With WC, we obtain for the (100) MgNiSi surface (P4/nmm, #129) (film thickness 5.8 Å) a γ_surf of 1.5 J/m^2.
With PET-OMat-S (machine-learned potential), we obtain for the (101) Y3Ni2Zn surface (P4/mmm, #123) (film thickness 6.5 Å) a γ_surf of 1.2 J/m^2.
With vdW-DF3-opt2, we obtain for the (10-10) surface of Ti3Co2Ga3 (P-62m) (22.8 Å film) (remark: doubtful: it includes the strain energy of another functional's geometry) a γ_surf of 2.5 J/m^2.
With PET-OMat-S (machine-learned potential), we obtain for the (10-10) NiAuIn2 surface (P-3m1, #164) (film thickness 3.6 Å) a γ_surf of 0.7 J/m^2.
Calculations on the (110) Ta3In surface (P4/mmm, #123) (film thickness 7.2 Å) with LDA (remark: doubtful: it includes the strain energy of another functional's geometry) yield a γ_surf of 2.3 J/m^2.
Calculations on the (110) potassium astatide surface (Fm-3m, #225) (film thickness 12.7 Å) with TM yield a γ_surf of 0.2 J/m^2.
Calculations on the (10-10) surface of HfNiAl (P-62m) (11.8 Å film) with PBEsol yield a γ_surf of 2.4 J/m^2.
With r2SCAN, we obtain for the (100) SnTe3 surface (P4/nmm, #129) (film thickness 4.4 Å) a γ_surf of 0.2 J/m^2.
Calculations on the (010) surface of W4Ni3 (Cm) (5.3 Å film) with PBEsol (remark: doubtful: the cells may differ in a second way, such as a distortion that only some of them made, so their differences needn't come from the stated change) yield a γ_surf of 2.8 J/m^2.
Calculations on the (10-10) GaAl5 surface (P-3m1, #164) (film thickness 4.9 Å) with PET-OMat-S (machine-learned potential) yield a γ_surf of 0.8 J/m^2.
Calculations on the (001) MgY2 surface (Cmcm, #63) (film thickness 8.1 Å) with PBEsol yield a γ_surf of 1.1 J/m^2.
Calculations on the (11-20) surface of Ti2GaC MAX phase (P63/mmc) (7.6 Å film) with AM05 (remark: doubtful: it includes the strain energy of another functional's geometry) yield a γ_surf of 2.7 J/m^2.
Calculations on the (10-10) CaCuAs surface (P-62m, #189) (film thickness 5.8 Å) with r²SCAN+D4 (remark: doubtful: it includes the strain energy of another functional's geometry) yield a γ_surf of 1.2 J/m^2.
With r²SCAN+D3(BJ)-ATM, we obtain for the (010) double perovskite Ca2ScSbO6 surface (film thickness 5.6 Å) a γ_surf of 1.6 J/m^2.
Calculations on the (110) Y4AuAl3 surface (P4/mmm, #123) (film thickness 7.6 Å) with HSE06 (remark: doubtful: it includes the strain energy of another functional's geometry) yield a γ_surf of 1.2 J/m^2.
Calculations on the (100) MgTl2SiSe4 surface (I-42m, #121) (film thickness 7.9 Å) with PET-MAD-S 1.6 (machine-learned potential) yield a γ_surf of 0.2 J/m^2.
Calculations on the (100) NaLaTiO4 surface (P4/nmm, #129) (film thickness 7.5 Å) with PBEsol yield a γ_surf of 0.9 J/m^2.
With PET-OMAD-S (machine-learned potential), we obtain for the (0001) V4Mo3 surface (R-3m, #166) (film thickness 12.4 Å) a γ_surf of 3.1 J/m^2.
With PET-MAD-S 1.6 (machine-learned potential), we obtain for the (001) surface of Ca5Se4Te (I4/m) (6.0 Å film) a γ_surf of 0.4 J/m^2.
Calculations on the (11-20) Ru2RhCo3 surface (P3m1, #156) (film thickness 3.9 Å) with MACE-MPA-0 (machine-learned potential) yield a γ_surf of 2.6 J/m^2.
With PBEsol, we obtain for the (100) surface of SrHN (I4mm) (9.4 Å film) a γ_surf of 0.8 J/m^2.
Calculations on the (11-20) Ti2InN surface (P6_3/mmc, #194) (film thickness 7.6 Å) with r²SCAN+SOC (remark: doubtful: it includes the strain energy of another functional's geometry) yield a γ_surf of 1.9 J/m^2.
Calculations on the (001) CaZnO2 surface (Pnma, #62) (film thickness 10.7 Å) with PBEsol yield a γ_surf of 1.2 J/m^2.
With PBEsol, we obtain for the (100) YCo2Ga2 surface (P4/nmm, #129) (film thickness 8.1 Å) a γ_surf of 1.6 J/m^2.